Calculated properties

Formula & Space group & Functional & Remark & Hole mass (harmonic mean over directions) [m_e] \\
\hline
VNbZr2O8F2 & Cm & r²SCAN & doubtful & 6.021 \\